Computed values

With DFT (r2SCAN), we obtain for Gd₂Ru₂Al (space group Cmce, no. 64) an E_f of -0.45 eV per atom. Calculations on HfO2: monoclinic HfO2 with 1 O and 1 H added, in charge state +1, structure 25fab2 with PBEsol yield an E − E_initial of 0.40 eV. With PET-MAD (on structures that it relaxed, not DFT), we obtain for the (112̄1) face of ThRu₃B₂ (space group P6/mmm, no. 191) an energy barrier for dissociating gaseous N₂ on the surface from a machine learning force field (MLFF), with structures optimised by the same model of 0.00 eV. Calculations on Si: silicon with 4 C added, structure cf48ba with PBEsol yield an E − E_initial of 0.87 eV. With r2SCAN+rVV10, we obtain for α-SrBr₂ an E_f of -2.42 eV per atom. Experimentally, it has a formation enthalpy of -716 kJ/mol (298 K). Calculations on diamond (C) containing 10^19.7 B atoms/cm³, synthesized in 10^−1 bar of hydrogen at 1700 °C and subsequently heat-treated at 700 °C with r2SCAN (remark: hydrogen from H2 or its compound with the anion, whichever gives it the lower chemical potential; an upper limit) yield a log₁₀ of the concentration of compensating charges in cm⁻³ of 12. Calculations on BN: monolayer hexagonal BN with 1 O added, and 2 B and 1 N removed, structure c94c93 with DFT (r2SCAN) yield an E − E_initial of -1.78 eV. With r2SCAN+rVV10, we obtain for beta-ZnMoO₄ a magnetic moment per atom of 0.00 μ_B/atom.